DFT results

surface reaction N2H4(ad) → NH2NH(ad) + H(ad) on ethylbenzene-modified Ru(0001) (1.3 molecules nm⁻²), 1.59 nm² cell, PhEt: ethylbenzene by harmonic transition-state theory on r2SCAN+rVV10//rev-vdW-DF2 (remark: the same calculation in rev-vdW-DF2 missed its lab check on clean surfaces' barriers) -> log10 of the forward rate constant in s⁻¹ at 200 °C 6.2, log10 of the forward rate constant in s⁻¹ at 300 °C 7.5, log10 of the forward rate constant in s⁻¹ at 400 °C 8.4, log10(k_rev/s⁻¹) at 300 °C, per site at unit coverages -0.6
reaction MoO(acac)2(OH)* + H* → MoO(acac)2* + H2O* on Mo(321), acac: acetylacetonate by harmonic transition-state theory on RPBE//rev-vdW-DF2 (remark: a lower path, on which other bonds change too, may exist; only an estimate, as no saddle converged) -> log10 of the forward rate constant in s⁻¹ at 200 °C, per site at unit coverages -12.5, log10 of the forward rate constant in s⁻¹ at 300 °C, per site at unit coverages -7.8, log10 of the forward rate constant in s⁻¹ at 400 °C, per site at unit coverages -4.5, log10(k_rev/s⁻¹) at 300 °C, per site at unit coverages 2.2